Simulation summary

crystal  case  theory  remark  result
gas-phase reaction Ti2Br8 → 2 TiBr4  -  optB88-vdW//PBE0-D3(BJ)  not checked against measurements  heat of dissociation at 298 K 12.5 kJ mol⁻¹
the gas-phase reaction [Au(iPr-fmd)]2 → 2 Au(iPr-fmd)  iPr-fmd: N,N'-diisopropylformamidinato  ωB97M(2)//PBE0-D3(BJ)  not checked against measurements  ΔH_diss at 298 K 548.8 kJ mol⁻¹
gas-phase reaction [Lu(OtBu)3]2 → 2 Lu(OtBu)3  -  PBE0-D3(BJ)  not checked against measurements  ΔH_diss at 298 K 324.0 kJ mol⁻¹; ΔS of reaction at T = 298 K and p = 1 bar 273 J/(mol K)
gas-phase reaction Mo2Br8 → 2 MoBr4  -  r2SCAN+rVV10//PBE0-D3(BJ)  not checked against measurements; a ground state's spin is unsure  heat of dissociation at 298 K 38.2 kJ mol⁻¹